Simulation summary

## Pd<sub>6</sub>AuSn<sub>12</sub> intermetallic [R-3, #148], neutral Au on the Sn site (Au<sub>Sn</sub>) (4-fold site), 38-atom cell, from the pure elements
r2SCAN+rVV10 results
remark: doubtful: it includes the strain energy of another functional's geometry
formation energy E<sub>f</sub>: 0.5 eV

## La<sub>3</sub>Pd<sub>4</sub> intermetallic [P2<sub>1</sub>/m, #11], neutral La vacancy (V<sub>La</sub>) (7-fold site), 28-atom cell, La-rich
SevenNet-l3i5 (machine-learned potential) results
formation energy E<sub>f</sub>: 2.4 eV

## yttrium iridium germanide (Y<sub>4</sub>Ir<sub>7</sub>Ge<sub>6</sub>) [Im-3m, #229], neutral Ge vacancy (V<sub>Ge</sub>), 34-atom cell, from the pure elements
DFT-PBEsol results
formation energy E<sub>f</sub>: 3.3 eV

## Au<sub>3</sub>Ag<sub>2</sub>In intermetallic [Pmmn, #59], neutral Au on the Ag site (Au<sub>Ag</sub>), 24-atom cell, from the pure elements
DFT-r2SCAN results
formation energy E<sub>f</sub>: -0.1 eV

## AuCu<sub>4</sub>Sn intermetallic [F-43m, #216], neutral Sn vacancy (V<sub>Sn</sub>), 24-atom cell, from the pure elements
DFT-HSE06 results
remark: doubtful: it includes the strain energy of another functional's geometry
formation energy E<sub>f</sub>: 1.3 eV

## AuCuIn<sub>2</sub>Sn<sub>4</sub> intermetallic [P3m1, #156], neutral In on the Cu site (In<sub>Cu</sub>), 32-atom cell, from the pure elements
DFT-PBEsol results
remark: doubtful: the cell, or its vacuum, may be too small for this result
formation energy E<sub>f</sub>: 0.3 eV

## ThBaP₂O₈ [#15], neutral Th-on-Ba antisite, pure-element reservoirs, 48-atom supercell
r2SCAN+D3(BJ)-ATM results
formation energy E<sub>f</sub>: 5.2 eV

## hafnium titanium telluride (Hf<sub>2</sub>TiTe<sub>6</sub>), neutral Ti on the Te site (Ti<sub>Te</sub>) (next to 3 Hf) in a sheet, 27-atom cell, from the pure elements
rev-vdW-DF2 results
remark: doubtful: it includes the strain energy of another functional's geometry
formation energy E<sub>f</sub>: 3.9 eV

## ScAu<sub>4</sub>Zn<sub>3</sub> intermetallic [P4/mmm, #123], neutral Zn vacancy (V<sub>Zn</sub>) (site 3 of 3), 32-atom cell, from the pure elements
DFT-PBEsol results
formation energy E<sub>f</sub>: 0.7 eV

## Al<sub>2</sub>CO (aluminum monoxycarbide) [I-42d, #122], neutral He in an interstitial position (He<sub>i</sub>), 32-atom cell, from the pure elements
DFT-PBEsol results
formation energy E<sub>f</sub>: 2.2 eV

## sodium zirconium titanium fluoride (NaZr<sub>2</sub>TiF<sub>11</sub>) [C2/m, #12], neutral F vacancy (V<sub>F</sub>) (site 2 of 5), 30-atom cell, from the pure elements
DFT-HSE06 results
remark: doubtful: it includes the strain energy of another functional's geometry
formation energy E<sub>f</sub>: 6.1 eV

## Hg<sub>3</sub>Zn<sub>3</sub>S<sub>4</sub>Se<sub>2</sub> [Cm, #8], neutral Se vacancy (V<sub>Se</sub>) (next to 4 Hg), 36-atom cell, from the pure elements
vdW-DF2 results
remark: doubtful: it includes the strain energy of another functional's geometry
formation energy E<sub>f</sub>: -1.3 eV

## Mg<sub>2</sub>Pt<sub>9</sub>Ga intermetallic [P4/mmm, #123], neutral Pt vacancy (V<sub>Pt</sub>) (site 1 of 4), 24-atom cell, from the pure elements
DFT-PBEsol results
formation energy E<sub>f</sub>: 1.4 eV

## La<sub>3</sub>IrAu intermetallic [Cmcm, #63], neutral Ir vacancy (V<sub>Ir</sub>), 30-atom cell, from the pure elements
r2SCAN+SOC results
remark: doubtful: it includes the strain energy of another functional's geometry
formation energy E<sub>f</sub>: 2.3 eV

## gallium aluminum phosphide (GaAl<sub>2</sub>P<sub>3</sub>) [P6<sub>3</sub>mc, #186], neutral Ga vacancy (V<sub>Ga</sub>), 36-atom cell, from the pure elements
WC results
remark: doubtful: it includes the strain energy of another functional's geometry
formation energy E<sub>f</sub>: 4.5 eV

## Ta7NbN4 [P3m1], neutral Nb vacancy, 48-atom cell, from the pure elements
r2SCAN+SOC results
remark: doubtful: it includes the strain energy of another functional's geometry
formation energy E<sub>f</sub>: 2.6 eV

## sodium actinium iron hydride (NaAcFeH<sub>6</sub>) [P3m1, #156], neutral H vacancy (V<sub>H</sub>) (site 2 of 2), 27-atom cell, from the pure elements
DFT-r2SCAN results
formation energy E<sub>f</sub>: 1.4 eV

## In<sub>2</sub>Al<sub>2</sub>AsSb<sub>3</sub> [Pm, #6], neutral As on the Al site (As<sub>Al</sub>) (next to 1 As and 3 Sb), 32-atom cell, from the pure elements
r2SCAN+rVV10 results
formation energy E<sub>f</sub>: 1.8 eV

## matlockite-type CaFCl, neutral Ca vacancy (V<sub>Ca</sub>), under +1.2% of biaxial strain in the (001) plane, 24-atom cell, from the pure elements
r2SCAN+rVV10 results
formation energy E<sub>f</sub>: 11.8 eV

## zirconium indium telluride (Zr<sub>4</sub>InTe<sub>8</sub>) [R-3m, #166], neutral N in an interstitial position (N<sub>i</sub>), 26-atom cell, from the pure elements
DFT (LDA) results
remark: doubtful: it includes the strain energy of another functional's geometry
formation energy E<sub>f</sub>: -0.6 eV

## Ga<sub>4</sub>AlP<sub>3</sub>Sb<sub>2</sub> [Cm, #8], neutral P on the Ga site (P<sub>Ga</sub>) (site 2 of 4), 30-atom cell, from the pure elements
DFT-PBEsol results
formation energy E<sub>f</sub>: 1.9 eV

## GeSe2 [I-42d], neutral Ge vacancy, 30-atom cell, Ge-rich
PBEsol+D3(BJ) results
remark: doubtful: it includes the strain energy of another functional's geometry
formation energy E<sub>f</sub>: 2.4 eV

## Sr<sub>2</sub>Pd<sub>4</sub>AuGa<sub>3</sub> intermetallic [P-4m2, #115], neutral Au interstitial (Au<sub>i</sub>), 30-atom cell, from the pure elements
r2SCAN+SOC results
remark: doubtful: it includes the strain energy of another functional's geometry
formation energy E<sub>f</sub>: 0.2 eV

## La<sub>6</sub>PtZn<sub>5</sub> intermetallic [C2/m, #12], neutral Zn vacancy (V<sub>Zn</sub>) (next to 8 La, 2 Pt and 4 Zn), 36-atom cell, from the pure elements
PET-MAD-S 1.6 (machine-learned potential) results
formation energy E<sub>f</sub>: 0.9 eV